[r2SCAN+rVV10] Ta2WMoP4 (No. 8): DOS near EF (about ±0.4 eV) = 0.393 states/eV per atom
[LDA] Ta6CN2 (P-31m), S substituting for N, 1 in 6: DOS near EF (about ±0.4 eV) = 0.365 states/eV per atom
[r2SCAN+rVV10] hcp Cd (P63/mmc), Mg substituting for Cd, under +2% of biaxial strain in the (0001) plane, 1 in 36 (remark: doubtful): DOS near EF (about ±0.4 eV) = 0.317 states/eV per atom
[r2SCAN] PtNi3Si4 (Pm), neutral Si-on-Ni antisite (site 2 of 3), 32-atom cell: DOS near EF (about ±0.4 eV) = 0.294 states/eV per atom